When the (1 1 0) surface plane of Sc4AgZn [P4/mmm] (4.6 Å thin film) is calculated with mBEEF, the work function Φ is 3.24 eV.

When Rb2Li2Zn2Te3S [C2] is calculated with HSE06, the ΔH_mix relative to RbLiZnTe2 (I-4m2) and RbLiZnS2 (I-4m2) is 18.20 meV atom⁻¹.

When Ti3Co2 [P4/mmm] is calculated with PBEsol, the spin polarization around the Fermi energy is 8.58 % and the maximum local spin moment is 0.856 μB.

When A15 V3Si [Pm-3n] is calculated with PBEsol, the density of states within about 0.4 eV of the Fermi energy is 1.260 states/eV per atom.

When selenium replacing germanium (Se_Ge) in tetragonal GeO2 (1 of 16 replaced) is calculated with LDA, the substitutional energy is 4.81 eV.

When Ti5Ru4Cu [P4/m] is calculated with r2SCAN+SOC (remark: doubtful: it includes the strain energy of another functional's geometry), the formation enthalpy is -0.67 eV atom⁻¹.

We ran HSE06+D3(BJ) on arsenic replacing tellurium (As_Te) in PtTe [R-3m] (1 of 14 replaced) and found that its density of states within about 0.4 eV of the Fermi energy is 0.363 states/eV per atom.

We ran PBEsol on Sc3Pd2Ag [P4/mmm] and found that its density of states within about 0.4 eV of the Fermi energy is 0.791 states/eV per atom.

We ran r2SCAN on a neutral Se vacancy (next to 3 Sn) in a sheet of TaSn2Se6 (27-atom cell) and found that its vertical height h between the lowest and highest atoms is 3.498 Å, its mean radial displacement of the defect's first coordination shell (positive outward) is 0.050 Å and its largest displacement magnitude among host-lattice atoms is 0.541 Å.

We ran mBEEF on Y2SiSe [R-3m] (remark: doubtful: it includes the strain energy of another functional's geometry) and found that its formation enthalpy is -1.45 eV atom⁻¹.

When Cd6Se5Te [Pm] is calculated with HSE03, the theoretical maximum gap around the Fermi energy is 1.013 eV and the theoretical highest occupied to lowest unoccupied eigenvalue gap is 1.013 eV.

When ZrTi7O4 [P3m1] is calculated with r2SCAN, the formation enthalpy is -1.97 eV atom⁻¹.